Computed values

compound & space group & case & functional & remark & highest-frequency Γ mode without LO–TO splitting [1/cm] \\
\hline
SnBr2 & C2/m & +0.75% uniaxial strain along [100] & r2SCAN+rVV10 & without LO-TO splitting & 165 \\
ordered Na$_{0.5}$Li$_{0.5}$TaS$_{2}$ & P$\bar{3}$m1, #164 & -1.5% biaxial strain in the (0001) plane & r²SCAN & without LO-TO splitting & 436 \\
Pb$_{4}$CdSnS$_{6}$ & P$\bar{3}$m1, #164 & - & PBEsol & without LO-TO splitting & 240 \\
Rh$_{2}$AgIn & P4/mmm, #123 & on the lattice of Rh2ZnIn & PET-OMat-S (machine-learned potential) & without LO-TO splitting & 216 \\
In$_{2}$Al$_{4}$AsSb$_{5}$ & P3m1, #156 & on the lattice of Ga2Al4AsSb5 & r²SCAN & without LO-TO splitting & 374 \\
Ta$_{3}$MoSiP$_{3}$ & Amm2, #38 & - & PET-OMAD-S (machine-learned potential) & without LO-TO splitting & 393 \\
ordered Mg$_{0.25}$Cd$_{0.25}$Zn$_{0.5}$O & P$\bar{4}$2m, #111 & - & PBEsol & without LO-TO splitting & 513 \\
ordered In$_{0.75}$Al$_{0.25}$Sb$_{0.5}$As$_{0.5}$ & C2, #5 & - & SevenNet-l3i5 (machine-learned potential) & without LO-TO splitting & 324 \\
MnCuAl$_{2}$ & P4/mmm, #123 & - & PBEsol & without LO-TO splitting & 375 \\
TiMoRu3Co3 & P4mm & - & PBEsol & without LO-TO splitting & 247 \\
PbGe2 & I41/amd & - & PBEsol & without LO-TO splitting & 226 \\
Hf$_{3}$Ru$_{2}$Fe & P4/mmm, #123 & - & MACE-MPA-0 (machine-learned potential) & without LO-TO splitting & 227 \\